Calculated properties

[MACE-MPA-0 (machine-learned potential)] YFeCuNi3 (P-6m2): bulk modulus B = 144 GPa
[PET-OMAD-S (machine-learned potential)] Pt2GeSi (Pmc21): cell volume per atom = 15.5 Å^3/atom
[PBE+D3(BJ)] SnS2, sheet, two layers, turned 180°, S over Sn: interlayer binding energy of the bilayer = 0.299 J/m2
[PBEsol] tantalum nitride (TaN) (I4₁md): calculated energy band gap = 0.55 eV; vs expt.: TaN (ε, hexagonal B35): band gap 0 eV (a metal, no gap)
[PBE] hafnium zirconium titanium germanide (HfZrTi₂Ge₄) (Pmm2), m/n superlattice, m = 2, n = 2: cell volume per atom = 17.8 Å^3/atom
[GW (G₀W₀@PBE)] ordered Sc₀.₅Ga₀.₅N (P3m1): calculated energy band gap = 3.08 eV
[PBEsol] Pb₂Sn₂S₂TeSe (Pm), m/n superlattice, m = 3, n = 3: cell volume per atom = 27.1 Å^3/atom
[PBE+D3(BJ)] cadmium magnesium zinc selenide (CdMgZn₂Se₄) (P3m1) (remark: doubtful: it includes the strain energy of another functional's geometry): formation energy = -0.75 eV atom⁻¹
[PET-OMat-S (machine-learned potential)] MnPtTeSe (Pmma), m/n superlattice, m = 1, n = 1 (remark: not the ground state; doubtful: it relaxed to a cell whose proportions differ from the given one's by over 8%): formation energy = -0.21 eV atom⁻¹
[PBEsol] TaWCN (Pmm2): cell volume per atom = 10.5 Å^3/atom
[LDA] titanium sulfide (TiS₂), 2D sheet (remark: doubtful: it includes the strain energy of another functional's geometry): formation energy = -1.40 eV atom⁻¹
[PBEsol] praseodymium tantalum telluride (PrTaTe) (P4/nmm): maximum spin magnetic moment on a single atom = 1.953 μ_B, density of states within about 0.4 eV of the Fermi energy = 2.958 states/eV per atom, spin polarisation in the vicinity of the Fermi level = 70.04 %
[r2SCAN] lanthanum yttrium aluminum oxide (LaYAl₂O₆) (R32), m/n superlattice, m = 1, n = 1 (remark: doubtful): mh* (harmonic average over directions) = 1.010 m0
[r2SCAN] HfTiTaNbN₄ (P2), m/n superlattice, m = 2, n = 2: cell volume per atom = 10.7 Å^3/atom
[GFN1-xTB (tight binding)] SnGe2 (Imma): cell volume per atom = 26.7 Å^3/atom
[PBEsol] Mn₆ZnHgCN (P4mm), m/n superlattice, m = 1, n = 1 (remark: doubtful: it includes the strain energy of another functional's geometry): formation energy = -0.04 eV atom⁻¹
[PBE+D3(BJ)] WSSe, 2D sheet, two stacked monolayers, same orientation, sulfur over hollow sites: lattice parameter a = 3.220 Å, mean distance to the closest neighbouring atom = 2.454 Å, vertical height h between the lowest and highest atoms = 9.527 Å, vertical separation of the two layer centers = 6.265 Å
[PBEsol] barium tantalum tin oxide (Ba₂TaSnO₆) (P4/mmm), m/n superlattice, m = 1, n = 1: formation energy = -2.65 eV atom⁻¹
[revTPSS] MnNiSTe (P3m1) (remark: doubtful): density of states within about 0.4 eV of the Fermi energy = 0.410 states/eV per atom, spin polarisation in the vicinity of the Fermi level = 42.22 %, maximum spin magnetic moment on a single atom = 3.875 μ_B
[HSE06@PBE] palladium bromide (PdBr₂) (C2/c): calculated energy band gap = 1.75 eV
[PET-MAD-S 1.6 (machine-learned potential)] InBPSb (P3m1): cell volume per atom = 21.7 Å^3/atom
[PET-OMat-S (machine-learned potential)] sodium lithium bismuth telluride (NaLiBi₂Te₄) (Pmma), m/n superlattice, m = 2, n = 2: formation energy = -0.48 eV atom⁻¹
[r2SCAN+D4] Sb₂Se₂Te, 2D sheet, two monolayers stacked with a 180° twist, selenium above selenium (remark: doubtful): VBM depth below vacuum = 4.55 eV
[PBEsol] Mg3Zn3S4Se2 (R3), 2 + 2 superlattice: formation energy = -1.03 eV atom⁻¹